Formula  Case  Theory  Remark  Result
6-layer WS2 slab in AbA CaC AbA BcB CaC AbA registry  atomic planes listed from the bottom, A/B/C for anions and a/b/c for cations  r2SCAN+rVV10  not checked against measurements  contribution of layer 6 from the bottom to the valence band maximum 14 %; conduction band edge Ec at 0.53 of the Γ–K distance from the zone center, relative to the vacuum level on the upper side -4.230 eV; layer 1 character of the conduction-band minimum (bottom layer = 1) 13 %; layer 2 character of the conduction-band minimum (bottom layer = 1) 41 %; layer 3 character of the conduction-band minimum (bottom layer = 1) 30 %; layer 4 character of the conduction-band minimum (bottom layer = 1) 12 %
6-layer stack of BN in Ab Bc Ca Ab Ca Bc stacking  atomic planes listed from the bottom, A/B/C for anions and a/b/c for cations  r2SCAN+rVV10  not checked against measurements  contribution of layer 6 from the bottom to the valence band maximum 0.00 %; M-valley conduction band edge Ec relative to the vacuum level on the upper side -1.373 eV; layer 1 character of the conduction-band minimum (bottom layer = 1) 2 %; layer 2 character of the conduction-band minimum (bottom layer = 1) 10 %; layer 3 character of the conduction-band minimum (bottom layer = 1) 22 %; layer 4 character of the conduction-band minimum (bottom layer = 1) 47 %